Simulation summary

Crystal  Space group  System  measured  Method  Remark  Surface energy γ [J/m^2]
Li$_4$AgAuSb$_2$(112) slab  P$\bar{4}$m2  -  -  r²SCAN  -  0.49
Cd$_2$TiSnO$_6$(012) slab  P2$_1$/c  -  -  r²SCAN  -  1.28
Sc$_2$WB$_6$(11$\bar{2}$1) slab  P6/mmm  -  -  r²SCAN  -  2.63
PtGa  P213  (110) surface  -  r²SCAN  -  1.31
Si$_3$(BO$_3$)$_4$(100) slab  I$\bar{4}$3d  -  -  r²SCAN  perhaps lowered by a distortion  0.95
GdMnCu$_4$(201) slab  Cmmm  -  -  r²SCAN  -  1.53
CaZn$_9$Si$_2$(101) slab  I4$_1$/amd  -  -  r²SCAN  -  0.65
Mg$_2$Zn$_2$N$_2$IBr(101) slab  Pbca  -  -  r2SCAN+rVV10  -  0.85
BaLa$_2$Te$_4$(110) slab  Fd$\bar{3}$m  -  -  r²SCAN  -  0.45
GaSbS$_4$(103) slab  I$\bar{4}$  -  -  r2SCAN+rVV10  perhaps lowered by a distortion  0.44
CoZn$_3$(11$\bar{2}$0) slab  P6$_3$/mmc  -  -  r²SCAN  -  1.25
ZnHfN2  P3m1  (11-20) surface  -  r²SCAN  -  1.72
PbGa$_2$Al$_3$TaO$_{11}$(11$\bar{2}$0) slab  P6$_3$mc  -  -  r²SCAN  -  1.42
CuBS2  Cc  (110) surface  -  r²SCAN  -  0.27
TlSn$_2$Br$_5$(110) slab  Pna2$_1$  -  -  r2SCAN+rVV10  -  0.24
VMo$_3$N$_4$(30$\bar{3}$1) slab  P6$_3$mc  -  -  r²SCAN  -  2.39
LiAlSi$_5$(112) slab  Cmc2$_1$  -  -  r²SCAN  -  0.96
Cu (copper)  -  (111) surface plane  Cu (Fm-3m): mean surface energy = 1.72 J/m² (at melting point)  r²SCAN  -  1.59
Co$_4$Be$_3$Si(100) slab  Im$\bar{3}$m  spin-unpolarized  -  r²SCAN  -  3.21
Al9Sb7Te3  Cm  (010) surface  -  r2SCAN+rVV10  -  0.62
monoclinic NaTlGa2Te3(1 0 -1) surface  C2/m  -  -  r2SCAN+rVV10  -  0.33
Y$_2$BiSe$_4$(101) slab  Imma  -  -  r²SCAN  -  0.28
ZnInF3  P63/mmc  (11-20) surface  -  r²SCAN  -  0.32
CuGa$_2$AsSe$_2$(001) slab  I$\bar{4}$m2  -  -  r²SCAN  may be polar  1.14
Cs2TlAs3P4  Pnma  (210) surface  -  r2SCAN+rVV10  -  0.26
Re$_2$OsAl$_2$(110) slab  I4/mmm  -  -  r²SCAN  -  2.58
AgGaSi$_2$P$_4$(102) slab  I$\bar{4}$  -  -  r2SCAN+rVV10  may be polar  0.99
Ag$_3$AuSe$_2$(411) slab  I4$_1$32  -  -  r²SCAN  perhaps lowered by a distortion  0.46
CaSiN$_2$ (calcium silicon nitride)  P2$_1$2$_1$2$_1$  (101) surface plane, differently terminated  -  r²SCAN  may be polar  2.05
2H-barium nickelate(10$\bar{1}$0) slab  -  spin-unpolarized  -  r2SCAN+U  -  0.69
Ti$_2$MoC$_2$N(10$\bar{1}$2) slab  P6$_3$/mmc  -  -  r²SCAN  -  2.34
ScPtCd(130) slab  Cmcm  -  -  r²SCAN  -  1.12